compound & system & method & remark & result \\
\hline
the gas-phase dissociation TaF5(CO)⁻ → TaF4(CO) + F⁻ & - & ωB97M-V//ωB97X-D3(BJ) & not checked against measurements & dissociation energy at 0 K 4.36 eV \\
Cl on O's site in amorphous InGaZnO4 of low density (4.75 g/cm³) & mean over sites, Fermi level at the conduction band minimum, against ½Cl2 and ½O2 & HSE06 (relaxed in HSE06) & a learned potential made the glass; not checked against measurements & formation energy (charge +1) 1.65 eV \\
intermediate in the aqueous cleavage of the Si-C bond of Si(OH)3-CH2SiH3 (a cluster model of SiC or SiCO) by HF & 4 further explicit waters, etchant at 1 mol/L, dissociative path; at this point: with the bond broken and nothing in its place & ωB97M-V/SMD//B3LYP-D4 & - & intrinsic atomic orbital charge on the central Si 1.89 e; intrinsic atomic orbital charge on the leaving C -0.89 e \\
reaction TeBr$_4$(g) → TeBr$_3$(g) + Br(g) & - & r2SCAN-D4//ωB97X-D3(BJ) & not checked against measurements & bond dissociation energy at 0 K 1.85 eV \\